{"formula": "Co5Pt6Ni", "sg": "Immm", "xc": "DFT (PBEsol)", "bulk modulus [GPa]": 252}
{"formula": "YSc2InN4", "sg": "Pmmm", "case": "neutral Ar interstitial, 32-atom cell, from the pure elements", "xc": "PET-OMat-S+D3(BJ) (machine-learned potential)", "defect formation energy [eV]": 8.52}